Calculated properties

ferroelectric orthorhombic hafnium oxide, defect pair of carbon at the oxygen position and zirconium at the hafnium position, charge -1, spin 1/2, on the O site with 4 Hf at a mean 2.18 Å, about C1 symmetry, nucleus: Hf with 7 O at 2.04 to 2.25 Å, 4.22 Å from the atom with the most spin | DD-PBE0 on HSE06 geometries (remark: this charge is never the stable one; the electron may be partly the host's own) | N↑ − N↓ in the atom's Voronoi cell 0.004 electrons
tetragonal SrTiO3 [I4/mcm], Ni on Ti's site, charge -1, spin 1/2, about C1 symmetry, nucleus: Ni with 6 O at 1.90 to 2.06 Å, part of the defect and with the most spin | r2SCAN on HSE06 geometries (remark: some of the distortion may be the host's own) | N↑ − N↓ in the atom's Voronoi cell 0.908 electrons